DFT results

According to r2SCAN+rVV10, NMe3 adsorbed on amorphous HfO2 with 6.7 OH per nm² (molecular adsorption, coverage 0.84 nm⁻²) (remark: one small patch, and a learned potential made the glass) has a shortest N-Hf bond length between adsorbate and surface of 2.56 Å and a maximum change in C–N bond length upon adsorption of 0.025 Å.